First-principles data

According to PET-OMat-S (machine-learned potential), C5Si4Ta in #8 has a bulk modulus of 156 GPa. At the PET-OMAD-S (machine-learned potential) level, AlLi3P2 in #72 shows a bulk modulus of 42 GPa. At the PET-OMat-S (machine-learned potential) level, BaCuNiSi in #187 shows a bulk modulus of 65 GPa. According to MACE-MPA-0 (machine-learned potential), La3N2S in #164 has a bulk modulus of 97 GPa. At the rVV10 level, PdS4Si in #12 shows a bulk modulus of 48 GPa. According to DFT-PBEsol, Ag4ScY in #12 has a bulk modulus of 95 GPa. According to DFT-PBEsol, Sn5S3Se2 in Immm has a bulk modulus of 59 GPa. According to SevenNet-0 (machine-learned potential), Ag2Ta in #63 has a bulk modulus of 123 GPa. According to DFT-PBEsol, CsFH2Sr in #123 has a bulk modulus of 27 GPa. At the PET-MAD-S 1.6+D3(BJ) (machine-learned potential) level, Cu2GeMgSeTe3 in #8 shows a bulk modulus of 54 GPa. According to DFT-PBEsol, Bi2SSc3 in #71 has a bulk modulus of 74 GPa. At the PBE0-1/3+SOC level, Cl2Te2Zn3 in #199 shows a bulk modulus of 28 GPa. At the PET-OMat-S (machine-learned potential) level, AgPb2S4Y in #10 shows a bulk modulus of 58 GPa. At the PET-OMAD-S (machine-learned potential) level, Ge3Pt4Si in #6 shows a bulk modulus of 166 GPa. At the DFT-PBEsol level, CuIrNbRu in #47 shows a bulk modulus of 271 GPa. At the PET-OMat-S (machine-learned potential) level, Co2Cu2NiPt in #123 shows a bulk modulus of 179 GPa. According to DFT-HSE06, CNTaV in #164 has a bulk modulus of 323 GPa. According to DFT-PBEsol, CaGaPtY in #38 has a bulk modulus of 67 GPa. At the DFT-PBEsol level, As8Ga9N in #157 shows a bulk modulus of 75 GPa. At the DFT (LDA) level, CdSb4Zn in #7 shows a bulk modulus of 45 GPa. At the DFT-PBEsol level, HfMg2O6Ti in #146 shows a bulk modulus of 160 GPa. At the DFT-PBEsol level, MoNbTa4 in #156 shows a bulk modulus of 214 GPa. According to Stillinger-Weber (force field), Hg6S2Se5Zn in #160 has a bulk modulus of 58 GPa. According to PET-OMAD-S (machine-learned potential), AlHfPd2 in #194 has a bulk modulus of 152 GPa.